Calculated properties

Q: What does DFT (r2SCAN) give for lanthanum zirconium oxide pyrochlore (uniaxial strain ε = +3% along [001]) (remark: doubtful)?
A: The hole mass (harmonic mean over directions) is 0.830 m_e.

Task: estimate the DFT-PBEsol result for Ca3S2Se [P-6m2].
Answer: hole mass (harmonic mean over directions) 0.668 m_e

Q: What does DFT (r2SCAN) give for Pb4SSeTe2 [Pmm2, no. 25] ((001) plane strained biaxially by +1.6%)?
A: The hole mass (harmonic mean over directions) is 0.139 m_e.

Task: estimate the DFT-PBEsol result for LiAg3Cl4 [C2/m] (+3% biaxial strain in the (001) plane) (remark: doubtful).
Answer: hole mass (harmonic mean over directions) 0.958 m_e

Task: estimate the PBEsol+D3(BJ) result for ordered MgS0.5Se0.5 [R-3m, no. 166] ((11-20) plane strained biaxially by +2.4%).
Answer: hole mass (harmonic mean over directions) 0.385 m_e, energy relative to the unstrained cell 10.20 meV/atom and mean in-plane stress, positive in tension 3.569 GPa

Q: What does optB88-vdW give for HfSiO4 (hafnium(IV) silicate) [C2, no. 5] (P = 4 GPa)?
A: The hole mass (harmonic mean over directions) is 2.917 m_e.

Q: What does revTPSS give for ZrTi2Ba3O9 [Cmmm, no. 65] ((001) plane strained biaxially by -2.4%) (remark: doubtful)?
A: The hole mass (harmonic mean over directions) is 1.179 m_e.

Q: What does DFT-PBE give for TiRuO3 [R3c]?
A: The hole mass (harmonic mean over directions) is 0.960 m_e.

Task: estimate the DFT-PBE result for ZrO2 [Pbcn].
Answer: hole mass (harmonic mean over directions) 2.463 m_e

Q: What does DFT (LDA) give for Mg5Se4Te [I-4m2]?
A: The hole mass (harmonic mean over directions) is 0.694 m_e, the shear modulus (Hill average) is 16.11 GPa, the Young's modulus (Hill average) is 43.68 GPa, the elastic constant C11 is 78.25 GPa and the elastic constant C12 is 30.86 GPa.

Q: What does r²SCAN+D3(BJ) give for ordered Ga0.625Al0.375Se [P3m1, no. 156]?
A: The hole mass (harmonic mean over directions) is 0.426 m_e.

Task: estimate the DFT (LDA) result for a two-dimensional crystal of Sc2Te3 (scandium sesquitelluride) (+2% uniaxial strain along the shortest lattice vector).
Answer: hole mass (harmonic mean over directions) 0.145 m_e, energy relative to the unstrained cell 2.504 meV/atom and uniaxial stress, positive in tension 1.402 N/m